Simulation summary

D019 Mn3Ga by r²SCAN => B0 86 GPa
HgMn4Te4 (space group P4/nmm) by r²SCAN+rVV10 => B0 19 GPa
hexagonal Na2ZnSn (space group P63/mmc) by r²SCAN+rVV10 => B0 30 GPa
KAgNiF6 (space group F-43m) by r²SCAN+U => B0 87 GPa
monoclinic MoTc2B2 (space group C2/m) by PBEsol => B0 329 GPa
NaAgFe2S4 (space group I-4) by r²SCAN => B0 52 GPa
tetragonal SrCrSb (space group P4/nmm) by r²SCAN+rVV10 => B0 49 GPa
trigonal GeSb4Te4 (space group P-3m1) by r²SCAN+D4 => B0 33 GPa